compound  symmetry  functional  compression modulus [GPa]
FeSn4  P4/mcc, tetragonal  MACE-MPA-0 (machine-learned potential)  40